Simulation summary

| Crystal | Symmetry | System | Theory | Remark | Result |
|---|---|---|---|---|---|
| diamond-cubic germanium | #227 | interstitial hydrogen atom adjacent to substitutional silicon, at the measured lattice, charge 0, spin 1/2, about C3v symmetry, nucleus: Ge with 4 Ge at 2.44 to 2.45 Å, 7.66 Å from the atom with the most spin, mean of 3 alike | HSE06 | this charge is never the stable one; probably depends on the cell's size | net spin on the atom (in its Voronoi cell) 0.008 electrons; net s spin on the atom (in its PAW sphere) 0.002 electrons; net p spin on the atom (in its PAW sphere) 0.002 electrons |
| wurtzite aluminium nitride | - | carbon dopant on a nitrogen site adjacent to a carbon dopant on a nitrogen site, charge -1, spin 1/2, about Cs symmetry, nucleus: Al with 3 N at 1.89 to 1.92 Å and 1 C at 1.92 Å, 1.92 Å from the atom with the most spin, mean of 2 alike | DD-PBE0 on HSE06 geometries | the isotropic part lacks core polarization | isotropic ²⁷Al hyperfine coupling a 9.69 MHz; axial ²⁷Al hyperfine coupling b (A∥ = a + 2b) 4.70 MHz |
| H_i close to the Ge(001)–Al2O3 boundary | - | 7.0 Å inside the Ge at interface 2, the lower (001) face against Al2O3, bonds to 2 Ge in the +1 charge state and to 1 Ge in the -1 charge state | TASK | one site in one model; shallow levels aren't counted | stable charge with the Fermi level at the VBM of Ge 1 e; stable charge with the Fermi level at the CBM of Ge -1 e |
| α-cristobalite SiO2(101) with 4.9 single silanols per nm² | - | band of the skeletal bend at N bonded to two C and Sn (mixed with the Sn-N stretch of N bonded to two C and Sn; skeletal bend at Sn bonded to three N and O; one mode per cell) at the reacting site after the step O-SiMe3* + Sn(NMe2)4 → O-Sn(NMe2)3* + SiMe3(NMe2) (earlier: SiMe3(NMe2) binds at O-H and loses NMe2 as HNMe2), 1.6 nm² cell | PBEsol | not checked against measurements; the product may have lower forms; rough, from few k-points | infrared intensity (per cell, summed over both in-plane directions) 2.0 km/mol |
| missing O atom near the interface of amorphous HfO2 with amorphous In2O3 | - | a-HfO2 side, 2.0 Å from interface 1, local coordination 3 Hf + 1 In | TASK | one site in one model; one charge is only metastable; a lower state of another sort isn't counted; not converged with the cell's size; a lower structure may be missing; the same calculation in HSE06 missed its lab check | transition level above valence band of amorphous In2O3 (+2/0) 2.66 eV |
| reaction Sc(Me-amd)3* → Sc(CH3NC(CH3)NCH2)(Me-amd)2* + H* on Al/Sc-terminated Al3Sc(111) precovered with 3.4 C2H5 per nm² | - | 2.03 nm² cell, Me-amd: N,N'-dimethylacetamidinate | harmonic transition-state theory on RPBE//rev-vdW-DF2 | may be too fast, as any rise to the separated fragments isn't counted; the reactant is unbound in this method, so this means little | log10 of the forward rate constant in s⁻¹ (200 °C) 1.9; log10 of the forward rate constant in s⁻¹ (300 °C) 3.8; log10 of the forward rate constant in s⁻¹ (400 °C) 5.2 |
| non-crystalline InGaZnO4 | - | O atom (bonded to 1 In and 2 Ga; 2.67 Å from the defect) at an O vacancy (charge +2; the missing O was bonded to 2 In and 2 Ga; nearest metals In at 2.2 Å, Ga at 2.3 Å, Ga at 2.4 Å, In at 2.7 Å and Ga at 3.3 Å) | r2SCAN | such values missed their lab check; a learned potential made the glass | quadrupole coupling C_Q of ¹⁷O -4.75 MHz; field-gradient asymmetry η 0.63 |
| vanadium aluminium carbide (V2AlC) | #194 | zirconium dopant on an aluminum site | PBEsol on r²SCAN geometries | not checked against measurements | solution energy (against bulk Zr and bulk Al) 1.04 eV |
| hydroxylated hexagonal La2O3(0001), with 10.0 OH per nm² | - | band of the Mo-O stretch of O bonded to La and Mo (one mode per cell) at the reacting site after the step O-H* + MoO2Cl2 → O-MoO2Cl* + HCl, 1.2 nm² cell | rev-vdW-DF2 | such values missed their lab check in r2SCAN+rVV10; one of several forms of this termination; the product may have lower forms | harmonic wavenumber 866 cm-1 |
| bare InP(110) | - | etch step *InCl2 + Cl2(g) → *InCl2-Cl + Cl (on 1 P), where Cl is shared with In (Cl2 splitting its Cl-Cl bond; once the site has reacted with 2 Cl2), 1.47 nm² cell | ωB97M-V//r²SCAN+rVV10 | not checked against measurements; the reference surface relaxed to a lower form | reaction energy (from the separated reactants to the product) -2.80 eV |
| an O vacancy near the interface of Hf0.5Zr0.5O2/SiO2 on Si(001) | - | 0.1 Å into the amorphous SiO2 from interface 2, the first interface of SiO2 with Hf0.5Zr0.5O2 | TASK | one site in one model; one charge is only metastable; the same calculation in HSE06 missed its lab check | transition level above valence band of Si (+1/0) 1.06 eV |
| the gas-phase ligand exchange V(N(CH3)2)4 + Si2H6 → VH(N(CH3)2)3 + CH3N(CH3)SiH2SiH3 | - | - | r²SCAN-D4//ωB97X-D3(BJ) | not checked against measurements; the saddle lies below the separated products | activation enthalpy at 298 K (from separated reactants, doublet path) 41.8 kJ/mol |
| free-standing TiO2 in the rutile structure (P42/mnm, (110) slab, thickness = 6 cation layers) | - | p(2×1), clean surfaces, 2 substitutional Sm at Ti sites with 1 O vacancy per 38 Å² cell, dopants in the surface cation layer | one-shot HSE06 on r²SCAN+rVV10 orbitals and geometries | not checked against measurements; includes a lasting rearrangement of the host; the k-mesh can miss a band edge; 4f levels left out | ionisation energy (face near the dopants) 7.87 eV; ionisation energy (far face) 8.26 eV |
| cleavage of SiH4* into SiH3* and H* on the (100) face of Co/Si-terminated CoSi predosed with 2.6 acac per square nanometre | - | 1.56 nm² cell, acac: acetylacetonate | r²SCAN+rVV10//rev-vdW-DF2 | the same calculation in rev-vdW-DF2 missed its lab check on clean surfaces' barriers; the barrier may be too high, as the path starts above the reactants' lowest state; the slab's lower magnetic state isn't used; the clean surface's cell may differ in width; the clean surface's value is doubtful | energy of the transition state less that on the clean surface, both relative to the gas 0.68 eV |
| vertical heterostructure of bottom MoSe2 (AbA), middle WSe2 (CaC) and top WSe2 (AcA) monolayers | - | site order bottom to top, uppercase = anion, coherently strained layers | optB86b-vdW | not checked against measurements; sensitive to the choice of valence shells | interlayer binding energy (per interface) 25.10 meV/Å² |
| gas-phase reaction Ti(NH2)I3 + NH3 → Ti(NH2)2I2 + HI | - | - | transition-state theory with Eckart tunneling on r²SCAN-D4//ωB97X-D3(BJ) | the same calculation in ωB97M-V missed its lab check on rates | log10 of the rate constant in cm³ molecule⁻¹ s⁻¹ (100 °C, high-pressure limit) -19.6; log10 of the rate constant in cm³ molecule⁻¹ s⁻¹ (200 °C, high-pressure limit) -18.3; log10 of the rate constant in cm³ molecule⁻¹ s⁻¹ (300 °C, high-pressure limit) -17.5; log10 of the rate constant in cm³ molecule⁻¹ s⁻¹ (400 °C, high-pressure limit) -16.8 |
| near-interface Ge dangling bond with three Ge back-bonds at GeO2/Ge(001) | - | 1.5 Å into the Ge from interface 2, total charge 0, reaction: Ge• + NH3 → Ge-NH2 + H | RPBE | one path at one site in one model; the bonds that change differ from those named; the released atom ends up bonded, not free; an end point may not be fully relaxed; may include a change elsewhere in the stack; not checked against measurements | energy of the transition state relative to the neutral dangling bond alone and NH3 in the gas 2.21 eV; energy of the final state relative to the neutral dangling bond alone and NH3 in the gas 1.31 eV |
| disilicon dinitride oxide (Si2N2O) | - | Si primary knock-on atom (PKA), sinoite-type, a > b > c, 3 N + 1 O coordinated site, 200 atoms, T = 0 K, recoil ~3° off a bond line and tilted toward that bonded atom, 3° off the closest bond, 97° to the c axis, passing 0.1 Å from the O atom 1.6 Å ahead, one run with a 32.6 eV recoil | RPBE on r²SCAN geometries | not checked against measurements | energy stored in the relaxed damage 6.71 eV |
| the second intermediate in the aqueous cleavage of the Si-N bond of Si(NH2)2(OH)-NHSiH3 (a cluster model of silicon nitride) by H3PO4 | - | no further explicit waters, etchant at 1 mol/L, associative path; at this point: adduct | B3LYP-D4/C-PCM | - | Si-N distance (bond to the leaving group) 1.731 Å |
| HfSSe on HfSe2 with the Se plane at the interface (Se-Hf-S upward), AbC BcA stacking | - | site order bottom to top, uppercase = anion, coherently strained layers | LDA | not checked against measurements; rough, as the gap is nearly or fully closed | valence band maximum relative to the vacuum above -5.414 eV; conduction band minimum relative to the vacuum above -5.337 eV |
| p(2×1)-O/W(110) (0.5 ML, threefold hollow) | - | C atom (in C2H6N; bonded to 3 H and N; one of 2 alike) of the adsorbed product of the step Hf(NMe2)4 → Hf(NMe2)3* + NMe2*, coverage = 0.88/nm2 | r²SCAN on r²SCAN+rVV10 geometries | the product may have lower forms | Bader charge of C (ground state) 0.32 e; Bader charge of C (with the core hole, counting its charge) -0.78 e; adsorbate's gain of Bader electrons with the core hole (which overstates the charge transfer) 0.50; range of the initial-state C 1s shifts over the like atoms (highest less lowest) 0.17 eV |
| α-AlF3(01-12) at its sixfold site | - | reaction AlI3* → Al vacancy + AlI3(g) at a top Al atom (originally bonded to 6 F), 1.92 nm² cell | RPBE//r²SCAN+rVV10 | not checked against measurements; a state may be metastable | desorption energy of the etch product 0.48 eV |
| gallium zinc oxide (amorphous, 1 Ga per 1 Zn) | - | 12 O atoms (those within 4 Å of the defect) at an O vacancy holding one H (charge -1; as H on metal; the missing O was bonded to 2 Ga and 1 Zn; nearest metals Ga at 1.9 Å, Zn at 2.1 Å, Ga at 2.6 Å, Zn at 3.0 Å and Zn at 3.1 Å) | r2SCAN | not checked against measurements; a learned potential made the glass; metals trap two of the electrons; without the cell's charged background, about 0.2 eV higher per unit of positive charge | mean initial-state O 1s binding-energy shift (relative to the same atoms without the defect) -0.16 eV |
| β-trisilicon tetranitride | - | carbon dopant on a silicon site adjacent to an aluminum dopant on a silicon site, ground-state structure at each charge state q | DD-r²SCAN | the pair may not be bound; the supercell may bias an open shell's anisotropy; not checked against measurements | slope of the formation energy with tensile biaxial strain in the (001) plane (charge -2, Fermi level at the valence band top) 134 meV/%; slope of the formation energy with tensile strain under uniaxial stress along [100] (charge -2, Fermi level at the valence band top, minimum over orientations) 2 meV/%; slope of the formation energy with tensile strain under uniaxial stress along [100] (charge -2, Fermi level at the valence band top, maximum over orientations) 81 meV/% |